Within DFT-r2SCAN, bromine at the sulfur position in silver(II) sulphate (space group P-1, no. 2) (1 in 6) is found to have a substitution energy of 7.80 eV.
Manganese at the gold position in BaLaAuTe3 (space group Cmcm, no. 63) (1 in 6) was studied in DFT-PBEsol, where its substitution energy equals 0.95 eV.